DFT results

| Compound | Space group | Theory | Formation energy per atom [eV/atom] |
|---|---|---|---|
| La2Si | P-62m | r2SCAN meta-GGA | -0.6 |